First-principles data

The (11-20) surface of SnSi2Ge3 (space group P3m1) (4.1 Å thick hydrogen-passivated film) was studied in DFT-PBEsol, where its excess energy per unit surface area vs. the bulk and free H2 molecules equals 0.268 J/m².
The (110) surface of diamond cubic silicon (space group Fd-3m) (9.6 Å thick hydrogen-passivated film) was studied in DFT (LDA), where its excess energy per unit surface area vs. the bulk and free H2 molecules equals 0.113 J/m².
Within DFT-PBE, the (110) surface of 3C-silicon carbide (9.3 Å thick hydrogen-passivated film) is found to have an excess energy per unit surface area vs. the bulk and free H2 molecules of -0.093 J/m².
The (11-20) surface of ordered Si0.5Sn0.5 (space group P3m1) (4.2 Å thick hydrogen-passivated film) was studied in DFT-r2SCAN (remark: doubtful: it includes the strain energy of another functional's geometry), where its excess energy per unit surface area vs. the bulk and free H2 molecules equals 0.289 J/m².
The (11-20) surface of ordered Sn0.5Ge0.25Si0.25 (space group R3m) (4.2 Å thick hydrogen-passivated film) was studied in DFT (LDA), where its excess energy per unit surface area vs. the bulk and free H2 molecules equals 0.168 J/m².
Within DFT-PBE, the (010) surface of SnSi3 (space group Fmm2) (19.2 Å film, hydrogen-capped) (remark: doubtful: it includes the strain energy of another functional's geometry) is found to have an excess energy per unit surface area vs. the bulk and free H2 molecules of 0.283 J/m².
The (11-20) surface of Si2GeSn (space group R3m) (6.2 Å film, hydrogen-capped) was studied in DFT-PBEsol (remark: doubtful: it includes the strain energy of another functional's geometry), where its excess energy per unit surface area vs. the bulk and free H2 molecules equals 0.173 J/m².
Within DFT-PBE, the (11-20) surface of ordered Sn0.25Si0.25Ge0.5 (space group P3m1) (6.1 Å thick hydrogen-passivated film) (remark: doubtful: it includes the strain energy of another functional's geometry) is found to have an excess energy per unit surface area vs. the bulk and free H2 molecules of 0.297 J/m².
Within SevenNet-0 (machine-learned potential), the (11-20) surface of ordered Si0.5Ge0.5 (space group P3m1) (6.0 Å thick hydrogen-passivated film) is found to have an excess energy per unit surface area vs. the bulk and free H2 molecules of 0.118 J/m².
The (0001) surface of tin (space group P63/mmc) (3.8 Å thick hydrogen-passivated film) was studied in DFT-PBE, where its excess energy per unit surface area vs. the bulk and free H2 molecules equals 0.340 J/m².
Within DFT-PBE, the (001) surface of GeSi2 (space group C2/m) (3.8 Å thick hydrogen-passivated film) is found to have an excess energy per unit surface area vs. the bulk and free H2 molecules of 0.173 J/m².
The (11-20) surface of SnSi2 (space group P3m1) (8.3 Å film, hydrogen-capped) was studied in PW91 (remark: doubtful: it includes the strain energy of another functional's geometry), where its excess energy per unit surface area vs. the bulk and free H2 molecules equals 0.117 J/m².
Within DFT-PBE, the (110) surface of C (space group Fd-3m) (8.8 Å film, hydrogen-capped) is found to have an excess energy per unit surface area vs. the bulk and free H2 molecules of -0.806 J/m².
Within DFT-r2SCAN, the (111) surface of diamond-cubic germanium (13.1 Å thick hydrogen-passivated film) (remark: doubtful: it includes the strain energy of another functional's geometry) is found to have an excess energy per unit surface area vs. the bulk and free H2 molecules of 0.308 J/m².
The (100) surface of Si5C (space group I-4m2) (7.1 Å thick hydrogen-passivated film) was studied in PBEsol+D3(BJ) (remark: doubtful: it includes the strain energy of another functional's geometry), where its excess energy per unit surface area vs. the bulk and free H2 molecules equals -0.053 J/m².
Within PET-OMat-S (machine-learned potential), the (100) surface of SnGeSi (space group Imm2) (4.1 Å film, hydrogen-capped) is found to have an excess energy per unit surface area vs. the bulk and free H2 molecules of 0.208 J/m².
The (110) surface of zinc-blende tin carbide (7.1 Å thick hydrogen-passivated film) was studied in PBE+D3 (remark: doubtful: it includes the strain energy of another functional's geometry), where its excess energy per unit surface area vs. the bulk and free H2 molecules equals -0.107 J/m².
The (100) surface of Ge2Si (space group Imma) (5.9 Å thick hydrogen-passivated film) was studied in PET-OMAD-S (machine-learned potential), where its excess energy per unit surface area vs. the bulk and free H2 molecules equals 0.253 J/m².
Within PET-OMat-S (machine-learned potential), the (11-20) surface of tin germanide (SnGe2) (space group P3m1) (6.3 Å thick hydrogen-passivated film) is found to have an excess energy per unit surface area vs. the bulk and free H2 molecules of 0.278 J/m².
Within DFT-PBEsol, the (11-20) surface of Sn3Si (space group P3m1) (4.4 Å film, hydrogen-capped) is found to have an excess energy per unit surface area vs. the bulk and free H2 molecules of 0.322 J/m².
Within DFT-r2SCAN, the (10-10) surface of ordered Sn0.25Ge0.75 (space group P-3m1) (7.2 Å thick hydrogen-passivated film) is found to have an excess energy per unit surface area vs. the bulk and free H2 molecules of 0.296 J/m².
Within LAK, the (010) surface of tin silicide (SnSi5) (space group Imm2) (5.9 Å thick hydrogen-passivated film) (remark: doubtful: it includes the strain energy of another functional's geometry) is found to have an excess energy per unit surface area vs. the bulk and free H2 molecules of 0.049 J/m².
The (010) surface of SnGeSi4 (space group Cm) (6.0 Å thick hydrogen-passivated film) was studied in DFT-PBEsol, where its excess energy per unit surface area vs. the bulk and free H2 molecules equals 0.229 J/m².
The (110) surface of ordered Sn0.5Ge0.5 (space group F-43m) (6.6 Å thick hydrogen-passivated film) was studied in DFT-PBE, where its excess energy per unit surface area vs. the bulk and free H2 molecules equals 0.416 J/m².
Within SevenNet-l3i5 (machine-learned potential), the (11-20) surface of Sn3Ge2Si (space group P3m1) (4.3 Å thick hydrogen-passivated film) is found to have an excess energy per unit surface area vs. the bulk and free H2 molecules of 0.506 J/m².
The (11-20) surface of GeSi5 (space group P3m1) (5.8 Å film, hydrogen-capped) was studied in PET-OMAD-S (machine-learned potential), where its excess energy per unit surface area vs. the bulk and free H2 molecules equals 0.162 J/m².
The (010) surface of Si3Ge (space group Imm2) (6.4 Å film, hydrogen-capped) was studied in SevenNet-0 (machine-learned potential), where its excess energy per unit surface area vs. the bulk and free H2 molecules equals 0.015 J/m².
Within PET-OMat-S (machine-learned potential), the (100) surface of Si3GeSn2 (space group Imm2) (8.2 Å thick hydrogen-passivated film) is found to have an excess energy per unit surface area vs. the bulk and free H2 molecules of 0.087 J/m².
The (11-20) surface of Sn2SiGe3 (space group P3m1) (8.4 Å thick hydrogen-passivated film) was studied in MACE-MPA-0 (machine-learned potential), where its excess energy per unit surface area vs. the bulk and free H2 molecules equals 0.243 J/m².
The (100) surface of ordered Ge0.75Si0.25 (space group C2/m) (6.5 Å thick hydrogen-passivated film) was studied in DFT-r2SCAN, where its excess energy per unit surface area vs. the bulk and free H2 molecules equals 0.283 J/m².